- pristine (010) facet of Pnma NiSi (smallest lattice constant b), surface Ni atom (bonded to 6 Si, and to W of the adsorbate; 1.3 Å below the adsorbate-free surface's top heavy atom) beside intact adsorbed WCl5, coverage 0.89 × 10¹⁴ cm⁻²: r2SCAN ΔSCF on r2SCAN+rVV10 geometries (remark: its lab check passed, but had no case like this; the thin slab distorts; the surface is metastable, as it has a lower form; at best metastable, as a reacted form is lower) core-level Ni 2p3/2 binding-energy shift (relative to the substrate's own line) -0.40 eV, initial-state part of the Ni 2p3/2 shift (relative to the substrate's own line) -0.30 eV, final-state (screening) part of the Ni 2p3/2 shift (relative to the substrate's own line) -0.10 eV